Calculated properties

ilmenite-type zinc metagermanate [R-3], (0001) biaxial strain, ε = +1.2%
functional: DFT-r2SCAN
energy difference ΔE with respect to the unstrained lattice: 4.129 meV/atom
⟨σ_∥⟩ (tension positive): 5.515 GPa

Au2Ge2BiSb [Pm], uniaxially strained by -1% along [001]
functional: DFT-PBEsol
remark: doubtful: the k-mesh, or the interpolation on it, may be too coarse
energy difference ΔE with respect to the unstrained lattice: 0.172 meV/atom
applied uniaxial stress (σ > 0 for tension): -0.507 GPa

Co2HfGa [P4/mmm], (001) biaxial strain, ε = +3%
functional: DFT-r2SCAN
remark: doubtful: the cells may be in different spin or electronic states, so their differences needn't come from the stated change
energy difference ΔE with respect to the unstrained lattice: -47.70 meV/atom

Y2In2GaN5 [R-3m], (10-10) biaxial strain, ε = -0.75%
functional: DFT-r2SCAN
energy difference ΔE with respect to the unstrained lattice: 1.277 meV/atom
⟨σ_∥⟩ (tension positive): -2.218 GPa

germanium disulfide [P3121], (0001) biaxial strain, ε = +0.75%
functional: CHGNet 0.3.0 (machine-learned potential)
energy difference ΔE with respect to the unstrained lattice: 0.252 meV/atom
⟨σ_∥⟩ (tension positive): 0.235 GPa

ThTeF2 [Pmmn], uniaxially strained by -1.6% along [001]
functional: DFT-PBEsol
energy difference ΔE with respect to the unstrained lattice: 1.137 meV/atom
applied uniaxial stress (σ > 0 for tension): -1.206 GPa

titanium dioxide(B), uniaxially strained by +1% along [001]
functional: GFN1-xTB (tight binding)
energy difference ΔE with respect to the unstrained lattice: 0.639 meV/atom
applied uniaxial stress (σ > 0 for tension): 1.871 GPa

Li2TlAlSe4 [I-4], (001) biaxial strain, ε = -1%
functional: PBEsol+D3(BJ)
energy difference ΔE with respect to the unstrained lattice: 0.486 meV/atom
⟨σ_∥⟩ (tension positive): -0.327 GPa

GeSi7 [Pmm2], +3% uniaxial strain along [001], other dimensions held
functional: DFT-PBEsol
energy difference ΔE with respect to the unstrained lattice: 8.459 meV/atom
applied uniaxial stress (σ > 0 for tension): 4.407 GPa

KHI2 [I4/mcm], ε_biax = +3% in the (001) plane, all other strains zero
functional: PBEsol+D3(BJ)
energy difference ΔE with respect to the unstrained lattice: 6.008 meV/atom
⟨σ_∥⟩ (tension positive): 1.129 GPa

SnGe7C2 [I-4m2], (100) biaxial strain, ε = +2%
functional: r²SCAN+D3(BJ)
energy difference ΔE with respect to the unstrained lattice: 7.895 meV/atom
⟨σ_∥⟩ (tension positive): 3.298 GPa

Si3GeSn2 [P3m1], (0001) biaxial strain, ε = -2.25%
functional: DFT-r2SCAN
energy difference ΔE with respect to the unstrained lattice: 13.49 meV/atom
⟨σ_∥⟩ (tension positive): -3.890 GPa